First-principles data

HfO₂ (amorphous, 6.7 surface OH per nm²), N atom (in C7H11HfN; bonded to 2 C and Hf, and to Hf of the surface) of the adsorbed product of the step O-H* + O-Hf(C5H5)(NMe2)2* → (O)2Hf(C5H5)(NMe2)* + HNMe2 (earlier: HfCp(NMe2)3 binds at O-H and loses NMe2 as HNMe2), adsorbed at an areal density of 0.84/nm² by HSE06 ΔSCF on r2SCAN+rVV10 geometries (remark: not checked against measurements; one small patch, and a learned potential made the glass; the product may have lower forms) => core-level N 1s binding-energy shift (relative to N bonded to 2 C and Hf in gaseous HfCp(NMe2)3, a mean over 3 such atoms) -0.29 eV